First-principles data

When the reaction N2H4 → NHNH2* + H* (dissociative adsorption) on (110) face of molybdenum with 0.5 monolayer of atomic oxygen in a (2×1) superstructure on threefold-coordinated hollow sites (surface supercell of 1.12 nm²) is calculated with RPBE//r2SCAN+rVV10 (remark: not checked against measurements), the adsorption energy before reaction (negative if bound) is -0.58 eV, the reaction energy (from the separated reactants to the product) is -0.56 eV and the reaction energy (from the separated reactants to the product, at the best site found) is -1.27 eV. We ran rev-vdW-DF2//r2SCAN+rVV10 on the ligand transfer F* + Hacac → acac* + HF, which hands acac to a top Hf atom (originally bonded to 5 F and 3 O) on F-terminated m-HfO2(-111) (18.3 F nm⁻²) (cell area 1.31 nm²) (remark: not checked against measurements; the starting site has a lower form; the surface is metastable, as it has a lower form) and found that its adsorption energy before reaction (negative if bound) is -1.15 eV and its reaction energy (from the separated reactants to the separated products) is -0.31 eV. We ran ωB97M-V//r2SCAN+rVV10 on the reaction Ge2H6(g) → GeH3* + GeH3* (dissociative adsorption) at the two atoms of one dimer (bare Si and bare Si) on otherwise H-covered Si(001)-2×1, with one Ge atom just under the site (2.36 nm² cell) (remark: not checked against measurements) and found that its adsorption energy before reaction (negative if bound) is -0.61 eV and its reaction energy (from the separated reactants to the product) is -2.80 eV. We ran HSE06-D3(BJ)//r2SCAN+rVV10 on the reaction AlMe2(OiPr) → AlMe(OiPr)* + Me* (dissociative adsorption) on bare β-Si3N4(0001) (1.50 nm² cell) (remark: not checked against measurements) and found that its adsorption energy before reaction (negative if bound) is -5.62 eV, its reaction energy (from the separated reactants to the product) is -6.90 eV and its reaction energy (from the separated reactants to the product, at the best site found) is -7.00 eV. We ran rev-vdW-DF2//r2SCAN+rVV10 on the etch step (*Si)2SiCl2 + F2(g) → (*Si)SiCl2F + *SiF (F2 breaking the Si-Si back bond; once the site has reacted with 1 Cl2) on Si(111) with every top Si atom bearing a single Cl (cell area 1.15 nm²) (remark: not checked against measurements; an adsorbed atom starts beneath the surface; includes the strain of a crowded layer) and found that its adsorption energy before reaction (negative if bound) is -0.11 eV and its reaction energy (from the separated reactants to the product, at the best site found) is -7.37 eV. When the reaction Hf-O-H* + Hf(NMe2)4 → Hf-O-Hf(NMe2)3* + HNMe2 (next cycle's ligand exchange; following O-H* + HfCl4 → O-HfCl3* + HCl and then O-HfCl3* + H2O → O-HfCl2(OH)* + HCl and then O-HfCl2(OH)* + H2O → O-HfCl(OH)2* + HCl and then O-HfCl(OH)2* + H2O → O-Hf(OH)3* + HCl; the grafted Hf is bonded to one O and one OH of the surface) on SiO2(101) surface (α-cristobalite) bearing 4.9 OH/nm² as single silanols (surface supercell of 1.63 nm²) is calculated with HSE06-D3(BJ)//r2SCAN+rVV10 (remark: not checked against measurements), the adsorption energy before reaction (negative if bound) is -2.02 eV and the reaction energy (from the separated reactants to the separated products, at the best site found) is -1.67 eV. We ran RPBE//r2SCAN+rVV10 on the reaction SiH2Cl2(g) → SiHCl2* + H* (dissociative adsorption) at the two atoms of one dimer (bare Si and bare Si) on clean silicon (001) 2×1 surface with one carbon atom just beneath the site (surface supercell of 2.36 nm²) (remark: not checked against measurements) and found that its adsorption energy before reaction (negative if bound) is 0.22 eV and its reaction energy (from the separated reactants to the product) is -1.74 eV. We ran HSE06-D3(BJ)//r2SCAN+rVV10 on the ligand transfer F* + BCl3 → Cl* + BFCl2, which hands Cl to a top Al atom (originally bonded to 3 O and 3 F; already with 1 Cl in place of as many F) on fluorinated α-Al2O3(0001), with 15.3 F per nm² (1.37 nm² cell) (remark: not checked against measurements) and found that its adsorption energy before reaction (negative if bound) is -0.41 eV and its reaction energy (from the separated reactants to the separated products, in the surface's lowest form found) is 0.58 eV.